DFT results

r2SCAN+rVV10 gives a 6-atom Au cluster on Si(111), with one CH3 on each top Si atom (lowest flat-lying form) a shortest intracluster Au–Au distance of 2.59 Å, a d_min to surface H of 2.78 Å, a net Bader charge of the cluster of -0.01 e, a ms of the cluster (Hirshfeld, net) of 0.0 Bohr magnetons and an E_adh, frozen free-cluster reference (positive = bound) of 1.03 eV. DFT-r2SCAN predicts that a substitutional Pt impurity at the Ga site (PtGa) in InGaZnO4 (#10) (Ga and Zn ordered in rows, charge -1, atom: O with 1 Ga at 1.81 Å, 2 Zn at 1.98 to 2.23 Å and 1 Pt at 2.03 Å, 2.0 Å from the defect) has a net Bader charge on O in the ground state of -1.18 e and a change in O Bader charge relative to the perfect crystal of 0.12 e.